Calculated properties

Formula & Case & Functional & Remark & Adsorption energy relative to that on the clean surface (positive = destabilized) [eV] \\
\hline
SiHCl₂ on CoSi(100) with mixed Co/Si termination and a Me-amd precoverage of 3.2 per nm² & 1.56 nm² cell, Me-amd: N,N'-dimethylacetamidinate & RPBE//rev-vdW-DF2 & the same calculation in rev-vdW-DF2 missed its lab check on clean surfaces; the layer has a lower arrangement that the search missed; the clean surface's cell may differ in width & 1.65 \\
RuO(chd) adsorbed on Ru(10-15) precovered with 11.8 O per nm² & 1.35 nm² cell, chd: 1,3-cyclohexadiene & r²SCAN+rVV10//rev-vdW-DF2 & the same calculation in rev-vdW-DF2 missed its lab check on clean surfaces; the layer rearranges into a higher form than its reference, and a lower one may exist; an adsorbed state may be short-lived; the search may have missed a lower arrangement of the layer; it binds differently on the clean surface & 3.52 \\